Computed values

[r2SCAN meta-GGA] SrRhCu (space group C2/m): electric field gradient Vzz at Cu = 3.79 ×10²¹ V/m², quadrupole asymmetry parameter for copper = 0.46, magnitude of the Cu quadrupole coupling constant = 20.2 MHz, highest nuclear quadrupole resonance frequency of copper = 10.4 MHz
[r2SCAN meta-GGA] SrMg5Ge2 (space group Immm): electric field gradient Vzz at Sr = 3.81 ×10²¹ V/m², quadrupole asymmetry parameter for strontium = 0.07, magnitude of the Sr quadrupole coupling constant = 28.1 MHz, highest nuclear quadrupole resonance frequency of strontium = 4.68 MHz, electric field gradient Vzz at Ge = -2.63 ×10²¹ V/m², quadrupole asymmetry parameter for germanium = 0.10
[r2SCAN+U] Li2InVF6 (space group P1): electric field gradient Vzz at In = 3.13 ×10²¹ V/m², quadrupole asymmetry parameter for indium = 0.48, magnitude of the In quadrupole coupling constant = 58.5 MHz, highest nuclear quadrupole resonance frequency of indium = 9.56 MHz, electric field gradient Vzz at V = -9.52 ×10²¹ V/m², quadrupole asymmetry parameter for vanadium = 0.04
[r2SCAN meta-GGA] RuO(PO4) (space group C2/c): electric field gradient Vzz at Ru = -13.3 ×10²¹ V/m², quadrupole asymmetry parameter for ruthenium = 0.07, magnitude of the Ru quadrupole coupling constant = 148 MHz, highest nuclear quadrupole resonance frequency of ruthenium = 44.4 MHz, electric field gradient Vzz at P = -1.09 ×10²¹ V/m², quadrupole asymmetry parameter for phosphorus = 0.74